Q: What does DFT (LDA) give for Hf3ZrV2N6 (P-6m2)?
A: The density of states N(E) averaged over approximately EF ± 0.4 eV is 0.506 states/eV per atom.